Simulation summary

Compound & Symmetry & Case & Theory & Remark & Result \\
\hline
bare NiSi (010) substrate (Pnma axes, b < a, c) & - & surface Si atom (bonded to 4 Ni and Si, and to C of the adsorbate; 0.1 Å above the adsorbate-free surface's top heavy atom; one of 2 alike) beside intact adsorbed CpH, surface coverage 0.89 nm⁻² & r2SCAN on r2SCAN+rVV10 geometries & the thin slab distorts; the surface is metastable, as it has a lower form & Bader atomic charge q(Si) in the electronic ground state 0.96 e; net Bader charge of the core-ionized silicon atom, core-hole charge included 0.01 e \\
4H-SiC & P63mc & F on C's site next to a vacancy of Si, 4H polytype, charge -3, on the Si site with 4 C at 1.88 to 1.89 Å and the C site with 4 Si at 1.88 to 1.90 Å, atom: Si with 1 F at 1.62 Å and 3 C at 1.83 to 1.88 Å, 1.6 Å from the defect & DFT-r2SCAN & - & ground-state q$_{Bader}$(Si) 2.85 e; Δq$_{Bader}$(Si) relative to the pristine bulk 0.11 e \\